First-principles data

W₂C (space group P3̄1m, trigonal), diffusion of interstitial F, at the highest-energy saddle point for 3D diffusion, F coordinated by 4 W and 3 C
functional: r2SCAN meta-GGA
vibrational energy ħω of F in the fixed host (lower of two modes across the path): 66 meV
vibrational energy ħω of F in the fixed host (higher of two modes across the path): 75 meV

the gas-phase ligand exchange Si(CH2CH3)3(CH3) + Zn(C2H5)2 → Si(CH2CH3)4 + Zn(C2H5)(CH3)
functional: transition-state theory with Eckart tunneling on r2SCAN-D4//ωB97X-D3(BJ)
remark: not checked against measurements
log10 of the rate constant in cm³ molecule⁻¹ s⁻¹ (100 °C, high-pressure limit): -44.7
log10 of the rate constant in cm³ molecule⁻¹ s⁻¹ (200 °C, high-pressure limit): -38.9
log10 of the rate constant in cm³ molecule⁻¹ s⁻¹ (300 °C, high-pressure limit): -35.0
log10 of the rate constant in cm³ molecule⁻¹ s⁻¹ (400 °C, high-pressure limit): -32.3

cadmoselite (CdSe), As_Se
functional: r2SCAN+rVV10 with HSE06 band edges
remark: unreliable, as a larger cell changes the relaxation energy greatly; this method missed its lab check on levels
relaxation energy (electron capture at charge 0): 0.18 eV

amorphous indium gallium zinc oxide with an atomic ratio of In:Ga:Zn = 2:1:1, Ga atom (bonded to 4 O; 3.97 Å from the defect) at interstitial H (charge +1; as a hydroxyl; nearest metals Ga at 2.3 Å, In at 2.6 Å, In at 2.8 Å, Ga at 3.1 Å and In at 3.2 Å)
functional: r2SCAN meta-GGA
remark: such values missed their lab check; a learned potential made the glass; includes a lasting rearrangement of the glass
quadrupole coupling C_Q of ⁷¹Ga: 21.6 MHz
field-gradient asymmetry η: 0.71

3/4-ML F-covered GaN(0001) (ML = one F per top Ga), etch step *GaF + HCl(g) → *GaF-Cl + H (on 1 N), where Cl is shared with Ga (HCl splitting its H-Cl bond), one Ga at the site coordinated before the step to F at 1.77 Å and N at 1.95, 1.97 and 1.97 Å, 1.05 nm² simulation cell
functional: r2SCAN+rVV10
remark: not checked against measurements; other bonds change too; the polar slab has an unscreened field
reaction energy (from the separated reactants to the product): -1.10 eV

the reaction AlCl2* + CuCl* → AlCl3* + Cu* on Al/Cu-terminated θ-CuAl2(101)
functional: harmonic transition-state theory on r2SCAN+rVV10//rev-vdW-DF2
remark: the same calculation in rev-vdW-DF2 missed its lab check on barriers; only an estimate, as no saddle converged
log10 of the forward rate constant in s⁻¹ (200 °C, per site at unit coverages): 7.8
log10 of the forward rate constant in s⁻¹ (300 °C, per site at unit coverages): 8.7
log10 of the forward rate constant in s⁻¹ (400 °C, per site at unit coverages): 9.2
log10 of the backward rate constant in s⁻¹ (300 °C, per site at unit coverages): 7.1

2H-MoS₂, Hᵢ, spin state with total moment 0 μB for defect charge +1 and 1 μB for defect charge 0
functional: DD-r2SCAN
remark: one vibration describes it poorly; from an extrapolated curve; such values missed their lab check
Huang Rhys factor (charge 0, from the geometry of charge +1): 7.5

the product complex of the gas-phase protolysis RhCp(CO)2 + HBr → RhBr(CO)2 + CpH, singlet
functional: ωB97X-D3(BJ)
H-C distance (bond that the reaction forms): 1.10 Å
H-C Mayer bond order (bond that the reaction forms): 0.92

a single Ta adatom at a close-packed step of Ir(100)
functional: r2SCAN+rVV10
energy at the step's foot relative to the terrace: -0.382 eV

MgO, B_Mg, charge -1, C4v symmetry, local vibrational mode: the only one, mainly a stretch of O-B
functional: RPBE at r2SCAN's lattice
remark: its lab check passed, but had no case like this
harmonic wavenumber: 977 cm-1

AlN, Nᵢ-Sc_Al pair, charge 0, spin 1/2, about Cs symmetry, nucleus: Al with 4 N at 1.87 to 1.90 Å, 4.57 Å from the atom with the most spin, mean of 2 alike
functional: HSE06 hybrid DFT
quadrupole coupling eQVzz/h of ²⁷Al: -2.23 MHz
field-gradient asymmetry η: 0.81
net spin on the atom (in its Voronoi cell): 0.002 electrons
net p spin on the atom (in its PAW sphere): 0.001 electrons

Ni(iPr-dad)2 adsorbed on Al/Ni-terminated NiAl(110) precovered with 8.5 H per nm², 1.64 nm² cell, iPr-dad: 1,4-diisopropyl-1,4-diazabutadiene
functional: rev-vdW-DF2
net Bader charge on the adsorbate: 0.05 e
work function change on adsorption: -0.70 eV
highest harmonic wavenumber of the adsorbate: 3077 cm-1